Computed values

TaMo4Si3 (C2/c), V_Si^{×} (next to 8 Mo and 2 Si), simulation box of 32 atoms | r²SCAN | mean density of states in a window of roughly ±0.4 eV centred on E_F: 0.593 states/eV per atom
V2Ni3 (Cmcm) | HSE | net spin moment: 0.7 μB per atom
Sn3Sb2Se6 (P-31m) | GGA-PBEsol | compression modulus: 42 GPa
W4Ni11Pt (I-42m) | HSE | mean density of states in a window of roughly ±0.4 eV centred on E_F: 0.321 states/eV per atom
MgZrCo (Cmcm) | r²SCAN | enthalpy of formation: -0.1 eV/atom
Hf2SnSe6, V_Se^{×} in a sheet, 36-atom supercell, referenced to the pure elements | HSE | E_form: 1.4 eV
Zr3Ti3CoSe2 (P-62m), Cl_Se, x_Cl = 16.7% | r²SCAN | lattice parameter a: 7.149 angstrom | lattice parameter c: 3.491 angstrom | mean dopant–neighbour distance over the 9 closest atoms: 2.780 angstrom | relative variation of the volume per atom: -0.627 %
Zr2PtPdAlGa (Amm2) | HSE (remark: doubtful: it includes the strain energy of another functional's geometry) | alloy formation enthalpy from the P-6m2 parent compounds Zr2PtPdGa2 and Zr2PtPdAl2: 8.885 meV atom⁻¹
MnFe2Al (F-43m) | r²SCAN (remark: doubtful: the cell may not be fully relaxed) | highest spin magnetic moment among all atomic sites: 3.241 μB
PtPd5GeSi2 (Amm2), (010) face, 11.2 Å thick film | PBEsol+DMFT | maximum long-time d-shell magnetic moment in the paramagnetic phase: 0.014 μB | largest equal-time local magnetic moment of any d shell: 0.730 μB | QP mass enhancement: 1.008
ScAg8Zn2 (C2/m), (110) surface, 7.9 Å film | HSE | work function φ: 4.2 eV
full-Heusler FeCo2Ga, Zr_Ga, on 1 of 8 sublattice sites | r²SCAN | energy of substitution: 0.7 eV